Calculated properties

| Compound | Case | Theory | Internuclear distance of the Sb–Br bond [angstrom] | Sb–O(hydroxide) bond distance [angstrom] | Sb–OH2 bond length [angstrom] |
|---|---|---|---|---|---|
| uncharged aqueous species [SbBr(OH)$_2$(H$_2$O)] | singlet, see-saw structure | B3LYP-D4/C-PCM with no outer waters | 2.719 | 2.020 | 2.470 |